Computed values

With AM05, we obtain for a neutral Sb-on-S antisite (site 1 of 4) in KSbP2S7 (C2) (33-atom cell, from the pure elements) (remark: doubtful: it includes the strain energy of another functional's geometry) a defect formation energy of 1.80 eV.
With LDA, we obtain for CoNi4Si5 (Cmmm) (remark: doubtful: it includes the strain energy of another functional's geometry) a formation energy of -0.41 eV atom⁻¹.
With PBE, we obtain for a (110) slab of chalcopyrite copper aluminum disulfide (I-42d, #122) (3.8 Å thick film) an electron affinity χ of 3.32 eV.
With SevenNet-l3i5+D3(BJ) (machine-learned potential), we obtain for PbZrHf<sub>2</sub>Ba<sub>4</sub>O<sub>12</sub> (I4/mmm, #139) a cell volume per atom of 15.0 A^3/atom.
With PBEsol, we obtain for a vanadium-for-Ti substitution in anatase (titanium dioxide) (25% V-doped, under +0.75% (001) epitaxial strain) a M<sub>tot</sub> per cell of 0.980 μ_B and a maximum local spin moment of 0.842 μ_B.
With PBE, we obtain for a Zn-for-Al substitution in CuAl<sub>2</sub> (P-3m1, #164) (1/18 substitution) (remark: doubtful: it includes the strain energy of another functional's geometry) an energy of substitution of 0.23 eV.
With HSE06, we obtain for a (110) slab of GaInS<sub>3</sub> (C2/m, #12) (11.0 Å thick film) an electron affinity χ of 5.08 eV.
With PET-OMAD-S (machine-learned potential), we obtain for SiGe<sub>2</sub>C (P-4m2, #115) a cell volume per atom of 16.3 A^3/atom.
Calculations on a sheet of Sn2GeSe6 (C2/m) (3 layers) with PBE+D3 yield an E<sub>vac</sub> − E<sub>VBM</sub> of 5.77 eV.
With PBEsol, we obtain for ordered Zn<sub>0.5</sub>Cd<sub>0.5</sub>S<sub>0.25</sub>Se<sub>0.25</sub>Te<sub>0.5</sub> (Pm, #6) a cell volume per atom of 27.1 A^3/atom.
With HSE06@PBE, we obtain for a (11-20) slab of ordered In<sub>0.5</sub>Ga<sub>0.5</sub>N (P3m1, #156) (5.0 Å thick film) an E<sub>vac</sub> − E<sub>VBM</sub> of 6.12 eV.
With PBE+D3(BJ), we obtain for Re2S3Se (#6) an a-axis lattice constant of 5.765 Å, a b-axis lattice constant of 3.047 Å and a lattice parameter c of 6.371 Å.
Calculations on a neutral O vacancy (next to 1 Si) in Sn3SiO8 (Immm) (36-atom cell, from the pure elements) with MACE-MPA-0 (machine-learned potential) yield a defect formation energy of 3.90 eV.
With rev-vdW-DF2, we obtain for MgSrSe<sub>2</sub> (P4/mmm, #123) (remark: doubtful: the cell and its end members may not have kept one structure) an energy of mixing ΔE<sub>mix</sub> (reference states: MgSe and SrSe, both in space group Fm-3m) of 137.0 meV per atom.
With r²SCAN+D3(BJ), we obtain for ZrHf<sub>2</sub>SSe<sub>5</sub> (Cm, #8) a mean spacing of neighbouring layers of 6.151 Å.
Calculations on a (100) slab of GaLiSSe (Pmn2<sub>1</sub>, #31) (7.8 Å thick film) with PBE yield an E<sub>vac</sub> − E<sub>VBM</sub> of 5.76 eV.
Calculations on a sheet of AgBiAsCl (R3m) (1 layer) with r²SCAN+D3(BJ) (remark: doubtful) yield an E<sub>vac</sub> − E<sub>VBM</sub> of 4.06 eV.
Calculations on a (010) slab of marcasite-type osmium diphosphide (14.7 Å thick film) with PBE yield an electron affinity χ of 4.87 eV.
Calculations on the (110) surface of ZrTiGe2Si2 (F222) (11.0 Å film) with PBE yield a work function Φ of 3.90 eV.
Calculations on a Sb-for-S substitution (next to 4 Zn) in ordered Mg<sub>0.5</sub>Zn<sub>0.5</sub>S<sub>0.5</sub>Se<sub>0.5</sub> (P3m1, #156) (1/12 substitution) with PET-OMat-S (machine-learned potential) yield an energy of substitution of 2.49 eV.
Calculations on BiSbSeTe<sub>2</sub> (Cm, #8) with PBEsol yield a formation energy of -0.22 eV atom⁻¹.
With PET-OMat-S (machine-learned potential), we obtain for Pd<sub>2</sub>ThSi<sub>2</sub> (I4/mmm, #139) a cell volume per atom of 17.9 A^3/atom.
Calculations on a neutral vacancy on the P sublattice (site 3 of 5) in Ga<sub>6</sub>P<sub>5</sub>As (P3m1, #156) (48-atom supercell, referenced to the pure elements) with PBEsol yield a defect formation energy of 3.14 eV.
With PBEsol, we obtain for a (001) slab of yttrium nitride (Fm-3m, #225) (9.6 Å thick film) an E<sub>vac</sub> − E<sub>VBM</sub> of 3.18 eV.
Calculations on a (0001) slab of yttrium oxide (R-3c, #167) (10.1 Å thick film) with PBE yield a surface formation energy of 1.38 J/m^2. In experiments on Y2O3 (cubic, Ia-3), the mean surface energy is 1.66 J/m² (surface enthalpy).
Calculations on a neutral vacancy on the Si sublattice in ordered Si<sub>0.5</sub>Ge<sub>0.5</sub> (P3m1, #156) (supercell of 36 atoms) with HSE06 yield a M<sub>tot</sub> per cell of 0.000 μ_B and a maximum local spin moment of 0.000 μ_B.
Calculations on a (001) thin film of AlPt (thickness ~10 Å, Ga replacing the outermost Al atoms) with r²SCAN yield a work function Φ of 4.62 eV.
Calculations on a (10-10) thin film of palladium ditelluride (~11 Å thick) with WC (remark: doubtful) yield an average DOS within approximately ±0.2 eV of the Fermi level of 0.331 states/eV per atom.
Calculations on ordered Mg<sub>0.25</sub>Zn<sub>0.75</sub>O (Pm, #6) with PBEsol yield an a-axis lattice constant of 5.186 Å, a b-axis lattice constant of 3.251 Å and a lattice parameter c of 5.601 Å.
With PBEsol, we obtain for a (100) slab of CuPt (C2/m, #12) (10.6 Å thick film) a calculated bandgap energy of 0.00 eV.
Calculations on a freestanding sheet of bismuth telluride with revTPSS yield an electron affinity χ of 4.35 eV.
Calculations on a freestanding sheet of ordered Mg<sub>0.5</sub>Cd<sub>0.5</sub>I<sub>2</sub> (C2/m, #12) (thickness of 4 layers) with PBE+D3(BJ) yield an E<sub>vac</sub> − E<sub>VBM</sub> of 6.23 eV.